When Fe in I4/mmm (-1.2% equibiaxial strain in (110)) is calculated with GGA-PBEsol, the calculated band-gap energy is 0.0 eV. Experimentally, unstrained Fe (phase not stated) has a band gap of 0 eV (a metal, no gap).
When SnCdSe2 in R3m is calculated with HSE, the calculated band-gap energy is 1.2 eV.
When Sr4RhSbO8 in C2/m is calculated with r²SCAN, the calculated band-gap energy is 0.3 eV.
We ran GGA-PBEsol on γ-TiH in P4_2/mmc (+1.5% equibiaxial strain in (001)) and found that its calculated band-gap energy is 0.0 eV.